Crystal & Space group & Case & Method & Remark & ²⁷Al isotropic hyperfine coupling constant [MHz] & ²⁷Al dipolar hyperfine coupling b (A$_∥$ = a$_{iso}$ + 2b) [MHz] \\
\hline
wurtzite AlN & P63mc & vanadium (V, which isn't a vacancy) on Al's site, charge -1, spin 3/2, about C1 symmetry, nucleus: Al with 4 N at 1.83 to 1.91 Å, 3.11 Å from the atom with the most spin & PBEsol on HSE06 geometries & the isotropic part lacks core polarization & 8.86 & -0.58 \\